First-principles data

transition-state theory on optB88-vdW//r²SCAN+rVV10 predicts that the reaction C4H7O2* + H2 → nPrCOOH + H* at a full inhibitor layer of butanoic acid (bound by nPrCOOH + NH2* → C4H7O2* + NH3; 4.3 per nm²) on amorphous Si3N4 with 4.3×10¹⁴ cm⁻² NH2 and 4.3×10¹⁴ cm⁻² NH (1.16 nm² supercell, gas pressure 10 Pa) (remark: r2SCAN+rVV10 missed its lab check on layers' densities and losses; its edge-sharing tetrahedra may be unusually reactive; one patch of a glass that a learned potential made; the slab has a lower form) has an Ea(from adsorbed state, 250 °C) in the Arrhenius rate law of 1.93 eV, a log10 of the first-order rate constant for reaction of the adsorbed species, in s⁻¹, at 250 °C of -8.7, a log10 kr (reverse reaction, kr in s⁻¹) at 250 °C of -0.8, an activation energy from the local Arrhenius slope for gaseous product desorption at 250 °C of 0.91 eV, a log10 of the rate coefficient for desorption of the gaseous product in s⁻¹ at 250 °C of 8.9 and a log10 of the reactive sticking probability at 250 °C of -21.1. transition-state theory on r²SCAN+rVV10 gives the reaction Ru(EtCp)* + H2 → RuH(EtCp)* + H* (with that H on an atom that held the fragment) on surface product of Ru(CpEt)2 + O-H* → O-Ru(CpEt)* + HCpEt on a-Al2O3 with 7.2 OH sites per square nanometer (1.11 nm² supercell, gas pressure 10 Pa) (remark: not checked against measurements; one patch of a glass that a learned potential made; the adsorbed molecule has a nearly broken bond; the slab has a lower form) an Ea(from adsorbed state, 250 °C) in the Arrhenius rate law of 0.79 eV, a log10 of the prefactor of the reaction from the adsorbed state in s⁻¹ at 250 °C of 13.1, a log10 of the first-order rate constant for reaction of the adsorbed species, in s⁻¹, at 250 °C of 5.5 and a log10 of the forward rate per site in s⁻¹ at 250 °C, ignoring the reverse reaction of -3.9. transition-state theory on r²SCAN+rVV10 predicts that the reaction O-H* + Ru(EtCp)2 → O-Ru(EtCp)* + EtCpH (Ru(EtCp)2 = bis(ethylcyclopentadienyl)ruthenium) at a full inhibitor layer of butanoic acid (bound by nPrCOOH + OH* → C4H7O2* + H2O; 0.7 per nm²) on methylated amorphous SiO2 with 2.8 Si-CH3/nm² and 1.4 OH/nm² (model of SiOCH) (1.45 nm² supercell, gas pressure 10 Pa) (remark: not checked against measurements; one patch of a glass that a learned potential made; the slab may have a lower form; with estimated vibrations) has an Ea(from adsorbed state, 250 °C) in the Arrhenius rate law of 2.30 eV, a log10 of the prefactor of the reaction from the adsorbed state in s⁻¹ at 250 °C of 13.2, a log10 of the first-order rate constant for reaction of the adsorbed species, in s⁻¹, at 250 °C of -9.0, a log10 kr (reverse reaction, kr in s⁻¹) at 250 °C of 7.9, an activation energy from the local Arrhenius slope for gaseous product desorption at 250 °C of 1.40 eV and a log10(ν_des / s⁻¹) of the gaseous product at 250 °C of 19.2. transition-state theory on optB88-vdW//r²SCAN+rVV10 predicts that the reaction W(CO)6 → W(CO)5* + CO* at a full inhibitor layer of butanethiol (bound by BuSH → C4H9S* + ½ H2; 5.6 per nm²), less one molecule per cell, on pristine TiN(100) (1.78 nm² supercell, gas pressure 10 Pa) (remark: not checked against measurements; a structure isn't fully relaxed; an unconfirmed saddle; the reference layer relaxed to a lower form; with estimated vibrations) has an Ea(from adsorbed state, 250 °C) in the Arrhenius rate law of 2.84 eV, a log10 of the first-order rate constant for reaction of the adsorbed species, in s⁻¹, at 250 °C of -16.6 and a log10 of the forward rate per site in s⁻¹ at 250 °C, ignoring the reverse reaction of -24.0. transition-state theory on optB88-vdW//r²SCAN+rVV10 predicts that the reaction MoCl5 → MoCl4* + Cl* at a full inhibitor layer of aniline (bound by aniline → C6H6N* + ½ H2; 1.9 per nm²), less one molecule per cell, on bare Ru(0001) (1.57 nm² cell, gas at 10 Pa) (remark: not checked against measurements; an unconfirmed saddle; other bonds change too; with estimated vibrations) has an Ea(from adsorbed state, 400 °C) in the Arrhenius rate law of 0.20 eV, a log10 of the first-order rate constant for reaction of the adsorbed species, in s⁻¹, at 400 °C of 11.7 and a log10 of the forward rate per site in s⁻¹ at 400 °C, ignoring the reverse reaction of 4.1. transition-state theory on rev-vdW-DF2//r²SCAN+rVV10 gives the reaction Mo(PhEt)2 → C16H19Mo* + H* (by C-H scission; Mo(PhEt)2 = bis(ethylbenzene)molybdenum) at a full inhibitor layer of butanethiol (bound by BuSH → C4H9S* + ½ H2; 5.9 per nm²) on bare (110) face of molybdenum (1.54 nm² supercell, gas pressure 10 Pa) (remark: not checked against measurements; from a constrained structure, not a true saddle; the inhibitors move aside, over an unknown barrier; with estimated vibrations) an Ea(from adsorbed state, 250 °C) in the Arrhenius rate law of 4.45 eV and a log10 of the first-order rate constant for reaction of the adsorbed species, in s⁻¹, at 250 °C of -30.4. transition-state theory on optB88-vdW//r²SCAN+rVV10 predicts that the reaction O-H* + Ru(chd)(CO)3 → O-Ru(CO)3(chd·H)* (Ru(chd)(CO)3 = tricarbonyl(1,3-cyclohexadiene)ruthenium) on amorphous TiO2 with 4.1 OH/nm² (1.46 nm² supercell, gas pressure 10 Pa) (remark: r2SCAN+rVV10 missed its lab check on sticking probabilities; one patch of a glass that a learned potential made) has an Ea(from adsorbed state, 250 °C) in the Arrhenius rate law of 0.81 eV, a log10 of the first-order rate constant for reaction of the adsorbed species, in s⁻¹, at 250 °C of 4.2, a log10 kr (reverse reaction, kr in s⁻¹) at 250 °C of 5.2 and a log10 of the forward rate per site in s⁻¹ at 250 °C, ignoring the reverse reaction of -0.1. transition-state theory on optB88-vdW//r²SCAN+rVV10 gives the reaction HfCp(OMe)3 → C8H13HfO3* + H* (by C-H scission; HfCp(OMe)3 = (cyclopentadienyl)trimethoxohafnium) at a full inhibitor layer of aniline (bound by aniline → C6H6N* + ½ H2; 2.0 per nm²), less one molecule per cell, on bare W(110) (1.48 nm² cell, gas at 10 Pa) (remark: not checked against measurements; with estimated vibrations) an Ea(from adsorbed state, 250 °C) in the Arrhenius rate law of 0.72 eV, a log10 of the first-order rate constant for reaction of the adsorbed species, in s⁻¹, at 250 °C of 6.1, a log10 kr (reverse reaction, kr in s⁻¹) at 250 °C of 3.4 and a log10 of the reactive sticking probability at 250 °C of 0.0.